gas-phase ligand exchange AlH(CH3)2 + AlH(CH3)2 → AlH2(CH3) + Al(CH3)3 | collision-limit rate theory on PW6B95-D3(BJ)//ωB97X-D3(BJ) (remark: not checked against measurements; no saddle was found, and the real rate may be far lower; the pair may be trapped as a complex) | common logarithm of an upper bound on the second-order rate coefficient in cm³ molecule⁻¹ s⁻¹ at 100 °C in the infinite-pressure limit: -10.2 | common logarithm of an upper bound on the second-order rate coefficient in cm³ molecule⁻¹ s⁻¹ at 200 °C in the infinite-pressure limit: -10.2 | common logarithm of an upper bound on the second-order rate coefficient in cm³ molecule⁻¹ s⁻¹ at 300 °C in the infinite-pressure limit: -10.1 | common logarithm of an upper bound on the second-order rate coefficient in cm³ molecule⁻¹ s⁻¹ at 400 °C in the infinite-pressure limit: -10.1
formation of SiH₃SiHI₂ from SiH₂I₂ and SiH₂ via gas-phase insertion | collision theory for hard spheres 5 Å across (remark: not checked against measurements; no saddle was found, and the real rate may be far lower; may be far slower at low pressure) | common logarithm of an upper bound on the second-order rate coefficient in cm³ molecule⁻¹ s⁻¹ at 100 °C in the infinite-pressure limit: -9.4 | common logarithm of an upper bound on the second-order rate coefficient in cm³ molecule⁻¹ s⁻¹ at 200 °C in the infinite-pressure limit: -9.3 | common logarithm of an upper bound on the second-order rate coefficient in cm³ molecule⁻¹ s⁻¹ at 300 °C in the infinite-pressure limit: -9.3 | common logarithm of an upper bound on the second-order rate coefficient in cm³ molecule⁻¹ s⁻¹ at 400 °C in the infinite-pressure limit: -9.2
gas-phase reaction ZnCl₂ + CH₃OH → Zn(CH₃O)Cl + HCl | collision-limit rate theory on ωB97M-V//ωB97X-D3(BJ) (remark: this method missed its lab check on rates; no saddle was found, and the real rate may be far lower) | common logarithm of an upper bound on the second-order rate coefficient in cm³ molecule⁻¹ s⁻¹ at 100 °C in the infinite-pressure limit: -22.4 | common logarithm of an upper bound on the second-order rate coefficient in cm³ molecule⁻¹ s⁻¹ at 200 °C in the infinite-pressure limit: -19.6 | common logarithm of an upper bound on the second-order rate coefficient in cm³ molecule⁻¹ s⁻¹ at 300 °C in the infinite-pressure limit: -17.7 | common logarithm of an upper bound on the second-order rate coefficient in cm³ molecule⁻¹ s⁻¹ at 400 °C in the infinite-pressure limit: -16.4
gas-phase ligand exchange Sc(N(CH3)2)3 + AlH3 → ScH(N(CH3)2)2 + AlH2(N(CH3)2) | collision-limit rate theory on ωB97M-V//ωB97X-D3(BJ) (remark: not checked against measurements; no saddle was found, and the real rate may be far lower; the pair may be trapped as a complex) | common logarithm of an upper bound on the second-order rate coefficient in cm³ molecule⁻¹ s⁻¹ at 100 °C in the infinite-pressure limit: -9.4 | common logarithm of an upper bound on the second-order rate coefficient in cm³ molecule⁻¹ s⁻¹ at 200 °C in the infinite-pressure limit: -9.3 | common logarithm of an upper bound on the second-order rate coefficient in cm³ molecule⁻¹ s⁻¹ at 300 °C in the infinite-pressure limit: -9.3 | common logarithm of an upper bound on the second-order rate coefficient in cm³ molecule⁻¹ s⁻¹ at 400 °C in the infinite-pressure limit: -9.2